DFT results

gaseous P(SH)3 (name: tris(sulfanyl)phosphine) was studied in CCSD(T)//ωB97X-D3(BJ) (remark: not checked against measurements), where its vertical IE equals 8.85 eV, its adiabatic IP equals 8.49 eV, its EA (adiabatic, anion made up of loosely associated fragments) equals 1.26 eV and its negative-ion vertical detachment energy (ion made up of loosely held fragments) equals 1.93 eV. Tungsten on a lattice site in carbon [Fd-3m, no. 227] (in its lowest form at each charge) was studied in HSE06, where its formation energy relative to the unstrained crystal at -1.5% hydrostatic volume strain, defect charge 0 equals 671 meV, its formation energy relative to the unstrained crystal at +1.5% hydrostatic volume strain, defect charge 0 equals -655 meV, its E_f(ε) − E_f(0) for charge state q = 0, biaxial strain ε = -2% in the (001) plane, most favorable orientation equals 1573 meV, its E_f(ε) − E_f(0) for charge state q = 0, biaxial strain ε = +2% in the (001) plane, most favorable orientation equals -1535 meV, its ΔE_form (-1% strain, uniaxial stress ∥ [110], q = 0, most stable orientation) equals 382 meV and its ΔE_form (+1% strain, uniaxial stress ∥ [110], q = 0, most stable orientation) equals -386 meV. The zinc–arsenic complex (Zn(Si)–As(Si)) in diamond cubic elemental silicon [Fd-3m, no. 227] (charge 0, spin 1/2, about Cs symmetry, nucleus: Si with 4 Si at 2.36 to 2.37 Å, 3.83 Å from the atom with the most spin, mean of 2 alike) was studied in HSE06, where its integrated spin magnetization in the atom's Voronoi volume equals 0.031 electrons, its s-orbital spin population in the atom's PAW sphere equals 0.002 electrons, its Np↑ − Np↓ in the atom's PAW sphere equals 0.013 electrons and its d-orbital spin population in the atom's PAW sphere equals 0.001 electrons. Within scalar-relativistic Hartree-Fock, a two-atom system of uncharged Sr and Pb in free space (lowest electronic state found, relative to the separate atoms) (remark: not checked against measurements) is found to have an interaction energy ΔE_int at 0.8 Å of 727.4 eV, an interaction energy ΔE_int at 0.9 Å of 452.2 eV and an interaction energy ΔE_int at 1 Å of 289.7 eV.